DFT results

crystal & space group & system & theory & result \\
\hline
PtZn$_{4}$ & Cm & - & DFT-r2SCAN & ρ 10.41 g/cc; formation energy ΔE$_{cp}$ relative to the most competing phases 15 meV/atom; cohesion energy 2.65 eV/atom; DOS at the Fermi level 0.20 per eV per atom \\
(001)-oriented PtSbAs surface & Pca2$_{1}$ & - & DFT-r2SCAN & surface energy per unit area 1.00 J/m² \\
MgTi$_{2}$NbN$_{4}$ & Cmmm & - & DFT-r2SCAN & calculated band gap 0.00 eV \\
SrLu$_{2}$H$_{4}$O$_{2}$ & I4/mmm & - & G0W0 from r2SCAN & onset energy of fast electron-initiated impact ionization (G0W0) 8.4 eV; calculated G₀W₀ bandgap E$_{g}$ entering the impact ionisation rates 2.07 eV; G0W0 onset of fast hole-initiated impact ionisation 17.0 eV; G0W0 electron lifetime at 15 eV above the CBM 0.81 fs \\
TlBiTe$_{2}$ & P6$_{3}$/mmc & - & r2SCAN+rVV10 & cell volume per atom 34.9 Å³ per atom \\
HfGe & Cmcm & - & r2SCAN, from the Fermi surface & mean free-carrier plasma frequency ω$_{pl}$ 3.77 eV \\
CaZn7O8 & P3m1 & - & DFT-r2SCAN & formation energy per atom -1.79 eV/atom \\
Na$_{4}$SnP$_{6}$O$_{18}$ & P1 & - & r2SCAN+rVV10 & magnetization M 0.00 μ_B/atom \\
ScGe2SbTe6 & R3 & - & r2SCAN+rVV10 & ρ 5.59 g/cc; formation energy ΔE$_{cp}$ relative to the most competing phases -14 meV/atom; cohesion energy 3.46 eV/atom \\
ZnInOF$_{3}$ & Amm2 & - & r2SCAN+rVV10, averaged at 300 K & mean hole effective mass m$_{h}$* 6.04 m_0 \\
(100)-oriented Cu$_{2}$CdGeTe$_{2}$S$_{2}$ surface & C2 & - & DFT-r2SCAN & ionization energy 4.89 eV \\
AlRhO$_{3}$ & P6$_{3}$/mmc & - & DFT-r2SCAN & fully quasi-harmonic mean linear thermal expansivity at T = 300 K computed with r2SCAN 4.7 ppm/K; fraction of the positive contribution to thermal expansion canceled by modes with negative Grüneisen parameters at 300 K (r2SCAN) 0.00 %; κ$_{lat}$/α$_{linear}$ (r2SCAN, 300 K) 21.59 MW/m \\
InMoS2 & R3m & - & DFT-r2SCAN & formation energy per atom -0.68 eV/atom \\
MnOsAl3 & I4mm & - & DFT-r2SCAN & magnetization M 0.00 μ_B/atom \\
(100)-oriented PbBi$_{4}$Nb$_{2}$O$_{11}$Te surface & Pmc2$_{1}$ & - & DFT-r2SCAN & surface energy per unit area 0.40 J/m² \\
AgCl$_{2}$ & I4$_{1}$/amd & - & rev-vdW-DF2 & formation energy per atom -0.46 eV/atom \\
PtGe2 & Cmce & - & optB86b-vdW & magnetization M 0.00 μ_B/atom \\
Ge2TeI2 & R-3m & - & r2SCAN+rVV10 & K$_{0}$ 25 GPa \\
LiPd$_{3}$H$_{4}$ & Pbam & - & linear response in PBEsol & electron-phonon coupling constant λ 0.87 \\
Heusler LiPd$_{2}$Ga & - & - & DFT-r2SCAN & ρ 8.90 g/cc; formation energy ΔE$_{cp}$ relative to the most competing phases -56 meV/atom; cohesion energy 3.85 eV/atom; DOS at the Fermi level 0.44 per eV per atom \\
ZnGe3Si4As2 & I-4m2 & - & DFT-r2SCAN & calculated band gap 0.35 eV \\
PdZn3 & I4/mmm & - & DFT-r2SCAN & formation energy per atom -0.38 eV/atom \\
B$_{4}$As$_{3}$P & I-42m & - & DFT-r2SCAN & rigidity modulus 145 GPa; modulus of elasticity 328 GPa \\
TbAlB$_{4}$ & P6/mmm & - & phonons alone in r2SCAN, at 300 K & mean free path of conduction electrons at 300 K with the r2SCAN meta-GGA 8.3 nm \\
Na$_{4}$NiO$_{3}$ & Cc & temperature: 300 & Boltzmann equation in r2SCAN+U & mean phonon Γ/ω at 300 K (r2SCAN+U BTE) 4.70 %; coherence fraction κ$_{C}$/κ$_{L}$ at 300 K (r2SCAN+U, BTE) 38.00 % \\
NbTeS$_{4}$ & P2$_{1}$/c & - & DFT-r2SCAN & reflectance difference between polarizations at 633 nm 44 points \\
ReOsAl & I4mm & (103) surface & DFT-r2SCAN & surface energy per unit area 2.38 J/m² \\
FeAlV$_{2}$O$_{8}$ & P-1 & - & r2SCAN+U & rigidity modulus 70 GPa; modulus of elasticity 183 GPa \\
La$_{3}$Mg$_{2}$As$_{2}$S$_{2}$ & R-3m & - & r2SCAN+rVV10 & plasma energy (minimum over polarisation directions) 1.23 eV; ratio of the second-largest to the largest principal plasma energy 1; solar absorptance α$_{s}$ (flat surface) 53 %; daylight transmittance at a film thickness of 200 nm 5 %; plasmonic figure of merit −ε′/ε″ at 555 nm 0.00; reflectivity R(λ = 555 nm) 14 % \\
YWB$_{4}$ & Pbam & temperature: 300, mass of: Y, mass: 110.0 & Boltzmann equation in r2SCAN, with Y's mass set to 110 & orientation-averaged phonon thermal conductivity at 300 K from the Boltzmann transport equation using r²SCAN and a modified mass for one element 44.08 W m-1 K-1; r2SCAN Boltzmann-transport lattice thermal conductivity κ$_{l}$ along the best-conducting direction at 300 K after mass substitution on one element 56.83 W m-1 K-1; lattice thermal conductivity along the least conductive direction at 300 K (BTE, r2SCAN, one element's atomic mass modified) 34.87 W m-1 K-1; κ$_{lat}$ anisotropy ratio (max/min) at 300 K from the r2SCAN phonon BTE with mass substitution on a single element 1.63; isotopically pure average lattice thermal conductivity at 300 K (r2SCAN, BTE, one element's mass changed) 46.47 W m-1 K-1; average frequency-normalised phonon broadening at 300 K from Boltzmann transport in r2SCAN with a modified mass for one element 0.35 % \\
TlBa$_{6}$Zr$_{6}$TaO$_{21}$ & R-3 & - & DFT-r2SCAN & ρ 6.78 g/cc; formation energy ΔE$_{cp}$ relative to the most competing phases -4 meV/atom; cohesion energy 6.76 eV/atom \\
(001)-oriented RbAgCdTe$_{2}$ surface & Pnma & - & r2SCAN+rVV10 & surface energy per unit area 0.38 J/m² \\